Relaxed structures from a DFT study of Zn at the Σ5 (310)[001] symmetric tilt grain boundary in bcc W

They can include metastable forms and reference structures, such as a clean host or a free molecule. Learned potentials proposed many of the starting structures, and made any amorphous part.

A slab (W130Zn), relaxed in r2SCAN with the first 15 atoms held:
131
Lattice="7.9225 5.0106 0 -7.9225 5.0106 0 0 0 37.97" pbc="T T F"
W -0.352 1.51 18.25
W -5.105 6.521 18.25
W -1.937 6.521 18.25
W 1.232 6.521 18.25
W 4.401 6.521 18.25
W -6.332 4.482 19.484
W -3.163 4.482 19.484
W 0.006 4.482 19.484
W 3.174 4.482 19.484
W 6.343 4.482 19.484
W 0.369 1.511 20.71
W -4.384 6.522 20.71
W -1.216 6.522 20.71
W 1.953 6.522 20.71
W 5.122 6.522 20.71
Zn 2.877 2.455 5.502
W 2.877 5.38 6.481
W -6.632 5.483 6.461
W -3.456 5.484 6.461
W -0.349 5.45 6.497
W 6.107 5.451 6.496
W -1.882 3.541 7.325
W 1.251 3.55 7.301
W -5.046 3.568 7.295
W 4.501 3.551 7.301
W -0.289 8.55 7.325
W -0.292 1.513 8.296
W -5.045 6.51 8.302
W -1.877 6.524 8.296
W 1.296 6.519 8.265
W 4.459 6.519 8.265
W -6.628 4.497 9.315
W -3.459 4.497 9.315
W -0.295 4.506 9.334
W 2.879 4.502 9.32
W 6.053 4.507 9.334
W -1.881 2.496 10.313
W 1.293 2.502 10.309
W -3.457 7.512 10.309
W -0.283 7.507 10.312
W 2.88 7.502 10.299
W -0.292 0.503 11.31
W -5.047 5.51 11.308
W -1.878 5.514 11.311
W 1.293 5.513 11.306
W 4.459 5.513 11.306
W -3.465 3.511 12.309
W -0.296 3.511 12.315
W 2.873 3.511 12.312
W -1.88 8.522 12.315
W 1.29 8.522 12.309
W -1.874 1.506 13.318
W 1.296 1.504 13.317
W -3.46 6.515 13.317
W -0.29 6.516 13.318
W 2.879 6.517 13.315
W -5.042 4.515 14.318
W -1.874 4.515 14.317
W 1.296 4.515 14.316
W 4.465 4.514 14.316
W -0.288 9.525 14.317
W -3.462 2.517 15.304
W -0.293 2.516 15.306
W 2.876 2.517 15.304
W -1.877 7.527 15.305
W 1.292 7.527 15.305
W -6.629 5.505 16.317
W -3.461 5.505 16.317
W -0.291 5.504 16.317
W 2.878 5.505 16.316
W 6.046 5.504 16.317
W -5.039 3.517 17.336
W -1.871 3.518 17.336
W 1.299 3.518 17.337
W 4.467 3.518 17.337
W -0.286 8.528 17.336
W -4.455 3.518 21.631
W -1.286 3.519 21.631
W 1.883 3.518 21.631
W 5.052 3.519 21.631
W 0.298 8.529 21.631
W -6.036 5.505 22.649
W -2.867 5.505 22.65
W 0.302 5.505 22.65
W 3.472 5.505 22.65
W 6.641 5.505 22.65
W -2.865 2.516 23.659
W 0.304 2.516 23.659
W 3.473 2.516 23.659
W -1.281 7.526 23.659
W 1.888 7.526 23.659
W 1.885 4.512 24.65
W 5.054 4.512 24.65
W 0.301 9.522 24.65
W -4.453 4.512 24.65
W -1.284 4.512 24.65
W -1.284 1.504 25.647
W 1.885 1.504 25.647
W -2.869 6.514 25.647
W 0.3 6.514 25.647
W 3.469 6.514 25.647
W -2.865 3.505 26.655
W 0.304 3.505 26.655
W 3.473 3.506 26.655
W -1.281 8.516 26.655
W 1.889 8.516 26.655
W 0.305 0.488 27.657
W -4.449 5.499 27.657
W -1.28 5.499 27.657
W 1.889 5.499 27.657
W 5.058 5.499 27.657
W -1.281 2.496 28.641
W 1.888 2.496 28.641
W -2.866 7.506 28.641
W 0.303 7.506 28.641
W 3.473 7.506 28.641
W -6.038 4.518 29.682
W -2.869 4.518 29.682
W 0.3 4.518 29.682
W 3.469 4.518 29.682
W 6.638 4.518 29.682
W 0.299 1.548 30.657
W -4.454 6.559 30.657
W -1.285 6.559 30.657
W 1.884 6.559 30.656
W 5.053 6.559 30.657
W -4.45 3.433 31.466
W -1.281 3.433 31.466
W 1.888 3.433 31.466
W 5.057 3.433 31.466
W 0.304 8.443 31.466

A slab (W129Zn), relaxed in r2SCAN with the first 15 atoms held:
130
Lattice="7.9225 5.0106 0 -7.9225 5.0106 0 0 0 37.97" pbc="T T F"
W -0.352 1.51 18.25
W -5.105 6.521 18.25
W -1.937 6.521 18.25
W 1.232 6.521 18.25
W 4.401 6.521 18.25
W -6.332 4.482 19.484
W -3.163 4.482 19.484
W 0.006 4.482 19.484
W 3.174 4.482 19.484
W 6.343 4.482 19.484
W 0.369 1.511 20.71
W -4.384 6.522 20.71
W -1.216 6.522 20.71
W 1.953 6.522 20.71
W 5.122 6.522 20.71
Zn -1.876 7.465 5.502
W -6.569 5.45 6.496
W 2.82 5.449 6.496
W 6.046 5.379 6.481
W -3.463 5.482 6.461
W -0.287 5.482 6.461
W -5.043 3.538 7.325
W 1.287 3.54 7.325
W 4.42 3.549 7.301
W -1.877 3.567 7.295
W -0.253 8.561 7.301
W -0.294 1.508 8.265
W -5.045 6.523 8.296
W -1.876 6.509 8.302
W 1.292 6.523 8.296
W 4.464 6.518 8.265
W -6.623 4.506 9.334
W -3.459 4.496 9.315
W -0.291 4.496 9.315
W 2.874 4.505 9.333
W 6.048 4.501 9.32
W -1.874 2.49 10.299
W 1.288 2.496 10.313
W -3.46 7.512 10.309
W -0.289 7.512 10.309
W 2.886 7.506 10.312
W -0.295 0.501 11.306
W -5.046 5.513 11.31
W -1.878 5.51 11.308
W 1.29 5.513 11.311
W 4.462 5.512 11.306
W -3.464 3.51 12.309
W -0.296 3.511 12.309
W 2.873 3.511 12.315
W -1.881 8.521 12.312
W 1.289 8.522 12.315
W -1.874 1.506 13.315
W 1.294 1.505 13.318
W -3.458 6.514 13.317
W -0.291 6.515 13.317
W 2.879 6.516 13.318
W -5.041 4.514 14.316
W -1.873 4.515 14.318
W 1.295 4.515 14.317
W 4.465 4.514 14.316
W -0.289 9.525 14.316
W -3.462 2.516 15.304
W -0.294 2.516 15.305
W 2.876 2.516 15.306
W -1.877 7.527 15.304
W 1.292 7.526 15.305
W -6.63 5.504 16.316
W -3.46 5.504 16.317
W -0.292 5.504 16.318
W 2.877 5.504 16.317
W 6.046 5.504 16.316
W -5.04 3.517 17.336
W -1.871 3.517 17.336
W 1.298 3.517 17.336
W 4.467 3.518 17.337
W -0.286 8.528 17.337
W -4.455 3.52 21.631
W -1.286 3.519 21.63
W 1.884 3.519 21.633
W 5.053 3.519 21.63
W 0.299 8.53 21.634
W -6.035 5.505 22.648
W 0.303 5.504 22.648
W 3.472 5.505 22.65
W 6.641 5.506 22.649
W -2.866 5.507 22.652
W -2.865 2.515 23.66
W 0.302 2.517 23.659
W 3.471 2.515 23.66
W -1.279 7.526 23.661
W 1.89 7.527 23.658
W -4.453 4.51 24.645
W -1.284 4.509 24.645
W 5.054 4.512 24.649
W 1.884 4.516 24.653
W 0.302 9.526 24.653
W -1.288 1.504 25.647
W 1.883 1.506 25.642
W 0.302 6.516 25.643
W 3.472 6.514 25.648
W -2.868 6.514 25.659
W -2.864 3.509 26.658
W 0.306 3.508 26.657
W 3.481 3.502 26.651
W -1.286 8.514 26.652
W 1.889 8.519 26.655
W -4.445 5.508 27.629
W -1.283 5.508 27.628
W 0.295 0.484 27.66
W 1.9 5.495 27.66
W 5.059 5.49 27.666
W -1.288 2.502 28.633
W 1.889 2.485 28.637
W 0.302 7.495 28.637
W 3.479 7.513 28.634
W -2.867 7.52 28.693
W -6.048 4.522 29.684
W -2.867 4.538 29.702
W 0.311 4.521 29.687
W 3.472 4.505 29.679
W 6.635 4.504 29.679
W 0.252 1.542 30.641
W -4.566 6.558 30.564
W -1.17 6.563 30.562
W 1.934 6.554 30.641
W 5.055 6.561 30.634
W -4.401 3.413 31.475
W -1.328 3.411 31.475
W 1.826 3.489 31.459
W 0.367 8.501 31.458
